First-principles data

face-centered cubic palladium(111) slab, 11.2 Å film / optB86b-vdW / electronic density of states near the Fermi level (within about 0.2 eV): 2.205 states/eV per atom
3R-calcium disilicide(10-11) slab (R-3m), 16.1 Å film / r²SCAN / electron work function: 3.94 eV